DFT results

Within DFT-PBEsol, triclinic Os1 Ru1 Zr8 (P-1) (+1.6% uniaxial strain along [001], other dimensions held) is found to have a mean density of states in a window of roughly ±0.2 eV centred on E_F of 1.124 states/eV per atom, a strain energy per atom of 3.496 meV atom⁻¹ and a uniaxial stress (tension positive) of 3.265 GPa.
AlGaTe2 (Cm) was studied in SevenNet-l3i5+D3(BJ) (machine-learned potential) (remark: without LO-TO splitting), where its maximum zone-center phonon frequency (no LO-TO splitting) equals 354 cm⁻¹.
Within HSE06+D3(BJ), Ag2Se3 (R-3m) is found to have a mean density of states in a window of roughly ±0.2 eV centred on E_F of 0.333 states/eV per atom.
Within DFT (r2SCAN), argutite (GeO2) is found to have a bulk modulus of 255 GPa. When GeO2 (P42/mnm) is measured, the bulk modulus is 250 GPa (rutile type).
Within DFT-PBEsol, rhombohedral Ag1 Ga1 S2 (R-3m) (+0.75% shear strain between [11-20] and [1-100]) (remark: doubtful) is found to have a harmonic mean of the directional hole effective masses of 0.556 m0.
Within hybrid DFT (HSE06), K2NiF4-type Ca2SiO4 (I4/mmm) is found to have a theoretical E_g (direct) of 6.960 eV and a harmonic mean of the directional hole effective masses of 1.081 m0.
Within DFT-PBEsol, rhombohedral Be2 Mg3 Se4 Te1 (R3m) is found to have a formation enthalpy of -0.8 eV per atom.
Within DFT-PBEsol, tetragonal Ba1 Ca2 O1 P2 Sr1 (I4mm) (remark: doubtful) is found to have a total (electronic + ionic) dielectric constant of 26.
rhombohedral Ru4 Ti3 Zn1 (R-3m) was studied in PET-OMat-S (machine-learned potential), where its formation enthalpy equals -0.6 eV per atom.
C2H6N10O2 (P-1) (-2% biaxial strain in the (001) plane) was studied in optB86b-vdW (remark: doubtful), where its harmonic mean of the directional hole effective masses equals 4.817 m0.
Within r²SCAN+D3(BJ), C4H12Al2B12Cl12 (P21/c) (at 1 GPa) is found to have a theoretical E_g (direct) of 3.484 eV.
orthorhombic As1 Ba4 Mg4 O2 P3 (Amm2) was studied in DFT-PBEsol, where its V/N equals 22 Å^3/atom.
Within PBE0, Pb2MgMoO6 (C2/m) is found to have a theoretical E_g (direct) of 3.719 eV and a median optical excitation energy of 7.108 eV.
Within PET-OMat-S (machine-learned potential), orthorhombic Ce4 Ge1 In2 Pt3 (Amm2) is found to have a lowest zone-center optical phonon frequency (negative if imaginary) of 53.92 cm⁻¹.
triclinic C6H6Cl6FeO9Ru2 (P-1) was studied in r²SCAN+rVV10, where its maximum site-projected spin moment equals 3.504 Bohr magnetons.
Within DFT-PBEsol, tetragonal Co1 Fe1 Pd6 (P4/mmm) is found to have a bulk modulus of 201 GPa.
A sheet of Cl2 Nb1 Se2 (+2% uniaxial strain in its plane, at right angles to a shortest lattice vector) was studied in HLE17, where its electron effective mass equals 1.49 m0.
orthorhombic Cl2 Ti1 (Fmm2) was studied in optB88-vdW, where its V/N equals 19 Å^3/atom.
cubic CaVO3 was studied in DFT-PBEsol, where its mean density of states in a window of roughly ±0.2 eV centred on E_F equals 0.303 states/eV per atom, its electron spin polarization in an energy window around E_F equals 9.42 % and its maximum site-projected spin moment equals 0.244 Bohr magnetons.
Within HSEsol, orthorhombic Co1 Ru1 Si3 W1 (Pmm2) is found to have a theoretical E_gap of 0.0 eV.
Within PET-OMat-S (machine-learned potential), TaMoCo3Ni3 (Amm2) is found to have a V/N of 12 Å^3/atom.
monoclinic Co2 Ni3 Pt5 (C2/m) (+0.8% biaxial strain in the (001) plane) was studied in DFT-PBEsol, where its lattice parameter a equals 8.211 Å, its lattice constant b equals 3.811 Å, its c lattice constant equals 8.310 Å, its mass density equals 16.22 g/cm3, its average distance from each atom to its closest neighbor equals 2.596 Å and its shortest bond length from Pt to its first coordination sphere equals 2.594 Å.
Within PET-OMat-S (machine-learned potential), Mo2AuSe4 (Fd-3m) (remark: not the ground state) is found to have a Hill shear modulus of 34.39 GPa, an isotropic Young's modulus in the Voigt–Reuss–Hill (VRH) scheme of 87.71 GPa, an elastic modulus C11 of 104.2 GPa, an elastic modulus C12 of 45.51 GPa, an elastic modulus C44 of 38.23 GPa and an isotropic Poisson ratio (VRH) of 0.275.
Within WC, AgGa2PSe2 (I-4m2) is found to have a median optical excitation energy of 3.978 eV.
Within DFT (r2SCAN), hexagonal S1 Zn1 (P6_3mc) (+1% biaxial strain in the (0001) plane) is found to have a lattice parameter a of 3.848 Å, a c lattice constant of 43.30 Å, a mass density of 4.080 g/cm3, an average distance from each atom to its closest neighbor of 2.336 Å, a shortest bond length from Zn to its first coordination sphere of 2.335 Å and a longest Zn–neighbour distance in the first coordination sphere of 2.348 Å. In the lab, unstrained S1 Zn1 (phase not stated) shows a density of 4.1 g/cm³ (Ag-activated, small amount).
Within SOGGA, rhombohedral Ge1 H12 Si1 Sr2 (R-3m) (+2.4% biaxial strain in the (0001) plane) is found to have a V/N of 10 Å^3/atom.
rhombohedral Al1 Co1 Nb4 W2 (R-3m) was studied in MACE-MPA-0 (machine-learned potential), where its bulk modulus equals 206 GPa.
Within MACE-MPA-0 (machine-learned potential), Pt7In (Fm-3m) is found to have a lowest zone-center optical phonon frequency (negative if imaginary) of 68.86 cm⁻¹.
Within PBEsol+DMFT, monoclinic Co2 Pt3 (C2/m) is found to have a maximum PM-phase persistent d-shell moment of 1.286 Bohr magnetons, a maximum equal-time d-shell moment of 1.799 Bohr magnetons and a QP mass enhancement of 2.605.
hexagonal Au1 Cu1 In1 (P-6m2) was studied in PET-OMat-S (machine-learned potential), where its formation enthalpy equals 0.0 eV per atom.
Li2GeBr4 (I4/mmm) was studied in DFT (LDA), where its electron effective mass equals 0.17 m0.
Within DFT (r2SCAN), monoclinic Cd1 Hg1 S1 Se1 (Cm) is found to have a theoretical E_g (direct) of 0.362 eV.